DFT results

FeCo3Al2 (P4/mmm), (110) surface by RPBE → E$_{ad}$ of H using RPBE -0.49 eV
Fe2 Ga3 Mn4 (C2/m), (3 1 $\bar{2}$) slab, slab: large by RPBE (remark: relaxed again to a b axis 14% shorter than its try's) → E$_{ad}$ of H using RPBE -0.57 eV, E$_{ad}$ of N using RPBE -0.65 eV, RPBE adsorption energy difference E$_{ads}$(H) − E$_{ads}$(N) 0.09 eV
Ag2 Cd1 S1 Se3 Sn1 (Cm), (0 1 0) slab by RPBE (remark: relaxed again to a volume 10% larger than its try's) → E$_{ad}$ of H using RPBE 0.38 eV
SrSb2 (P21/m), (10-2) surface by RPBE → E$_{ad}$ of H using RPBE 0.24 eV, E$_{ads}$ of OH (RPBE) -1.18 eV, E$_{ads}$(H) − E$_{ads}$(OH) (RPBE) 1.43 eV
Al1 Ca1 Pt1 (Pnma), (1 0 1) slab by RPBE → E$_{ad}$ of H using RPBE -0.271 eV, E$_{ads}$ of CO (RPBE) -0.91 eV, E$_{ads}$(H) − E$_{ads}$(CO) (RPBE) 0.64 eV
Ce2SnO2 (I4/mmm), (103) surface by RPBE → E$_{ad}$ of H using RPBE -0.08 eV
Ni4 Pd1 Pt3 (P4/mmm), (1 0 4) slab by RPBE → E$_{ad}$ of H using RPBE -0.37 eV, E$_{ad}$ of S using RPBE -1.507 eV, RPBE adsorption energy difference E$_{ads}$(H) − E$_{ads}$(S) 1.14 eV
C2 Hf1 Nb2 (Immm), (1 0 3) slab by RPBE → E$_{ad}$ of H using RPBE -0.74 eV
Bi3 Ga3 Zr10 (P$\bar{6}$2m), (0001) slab by RPBE → E$_{ad}$ of H using RPBE -1.351 eV
Mn1 Pt7 (Fm$\bar{3}$m), (1 1 1) slab by RPBE → E$_{ad}$ of H using RPBE -0.42 eV, E$_{ad}$ of O using RPBE 0.94 eV, RPBE adsorption energy difference E$_{ads}$(H) − E$_{ads}$(O) -1.36 eV
C4 Ir1 Sc3 (C2/m), (1 1 0) slab by RPBE → E$_{ad}$ of H using RPBE -0.97 eV, E$_{ad}$ of N using RPBE -0.72 eV, RPBE adsorption energy difference E$_{ads}$(H) − E$_{ads}$(N) -0.252 eV
Cu4 Si2 Zr1 (P4$_{2}$/mnm), (1 1 0) slab, slab: large by RPBE → E$_{ad}$ of H using RPBE -0.761 eV
As1 Pd1 Te1 (P2$_{1}$3), (1 0 0) slab by RPBE → E$_{ad}$ of H using RPBE 0.14 eV, E$_{ads}$ of OH (RPBE) 0.36 eV, E$_{ads}$(H) − E$_{ads}$(OH) (RPBE) -0.22 eV
Al4 In1 Sb5 (Imm2), (1 0 0) slab by RPBE → E$_{ad}$ of H using RPBE 0.62 eV
half-Heusler NbCoSb, (1 1 0) slab by RPBE → E$_{ad}$ of H using RPBE -0.52 eV, E$_{ads}$ of OH (RPBE) -1.217 eV, E$_{ads}$(H) − E$_{ads}$(OH) (RPBE) 0.70 eV
Ru2B3 (P63/mmc), (10-10) surface by RPBE → E$_{ad}$ of H using RPBE -0.377 eV
Hg2SnSiAs4 (I-4), (110) surface by RPBE (remark: relaxed again to a volume 9% larger than its try's) → E$_{ad}$ of H using RPBE -0.24 eV
C1 W2 (P$\bar{3}$1m), (11$\bar{2}$1) slab by RPBE → E$_{ad}$ of H using RPBE -0.86 eV, E$_{ads}$ of OH (RPBE) -1.45 eV, E$_{ads}$(H) − E$_{ads}$(OH) (RPBE) 0.59 eV
Cu1 Sn1 Zr1 (Pnma), (1 0 1) slab by RPBE → E$_{ad}$ of H using RPBE -0.763 eV, E$_{ads}$ of CO (RPBE) -1.90 eV, E$_{ads}$(H) − E$_{ads}$(CO) (RPBE) 1.14 eV
Hf4 N5 Na1 (Immm), (0 1 0) slab by RPBE → E$_{ad}$ of H using RPBE -0.24 eV, E$_{ads}$ of OH (RPBE) -1.462 eV, E$_{ads}$(H) − E$_{ads}$(OH) (RPBE) 1.22 eV
Ba1 Mo3 Se3 (P6$_{3}$/m), (10$\bar{1}$0) slab by RPBE → E$_{ad}$ of H using RPBE -0.21 eV, E$_{ads}$ of OH (RPBE) -1.664 eV, E$_{ads}$(H) − E$_{ads}$(OH) (RPBE) 1.45 eV
Ir1 Ni3 (Pnma), (0 1 0) slab by RPBE → E$_{ad}$ of H using RPBE -0.48 eV, E$_{ad}$ of S using RPBE -1.85 eV, RPBE adsorption energy difference E$_{ads}$(H) − E$_{ads}$(S) 1.37 eV
TbMgGa (P-62m), (11-21) surface by RPBE → E$_{ad}$ of H using RPBE -0.74 eV
NdNiAl4 (Cmcm), (010) surface by RPBE → E$_{ad}$ of H using RPBE -0.19 eV